Simulation summary

With DFT-PBEsol, we obtain for TiTa (space group Cmmm) a density of states within about 0.2 eV of the Fermi energy of 1.718 states/eV per atom and a Fermi velocity averaged over the Fermi surface of 3.671 10⁵ m/s.
With SCAN, we obtain for Pt3B (space group Pnma) (on the lattice of Ni3B) a density of states within about 0.4 eV of the Fermi energy of 0.380 states/eV per atom.
With MACE-MPA-0 (machine-learned potential), we obtain for C4 Si2 Ta1 Ti1 (space group P3m1) (-1.5% uniaxial strain along [0001]) a volume per atom of 12.0 Å³ per atom.
Calculations on LiAlFe4Se8 (space group F-43m) with DFT-PBEsol yield a net magnetization of 0.29 μ_B/atom.
Calculations on Bi1 Hf2 K1 O6 (space group Amm2) (started as Cm) with DFT-PBE yield a total energy with respect to the Amm2 structure of 0.00 meV atom⁻¹.
Calculations on ordered Cd₀.₅Zn₀.₅Se (space group P3m1) (+1.5% uniaxial strain along [0001]) with DFT-PBEsol yield an average electron effective mass of 0.06 m_e.
Calculations on Hf2 O6 Pb1 Sr1 (space group P4/mmm) with DFT-PBE yield a formation energy from the elements of -2.94 eV per atom.
With DFT-r2SCAN, we obtain for ordered AlP₀.₂₅As₀.₇₅ (space group I4̄2m) a direction-averaged hole mass mh (harmonic mean) of 0.291 m_e.